Calculated properties

With r²SCAN, we obtain for Sn5B2O13 [P2, monoclinic] an elastic shear modulus of 77 GPa and an elastic modulus (E) of 201 GPa.